| formula | case | method | remark | isotropic part of the ⁸⁹Y hyperfine tensor [MHz] | A_dip(⁸⁹Y) (A∥ = A_iso + 2A_dip) [MHz] |
|---|---|---|---|---|---|
| bixbyite Y2O3 | native O interstitial paired with interstitial H, charge 0, spin 1/2, about C1 symmetry, nucleus: Y with 7 O at 2.25 to 2.36 Å, 2.25 Å from the atom with the most spin | HSE06 | this charge is never the stable one; the isotropic part lacks core polarization | 8.43 | -0.57 |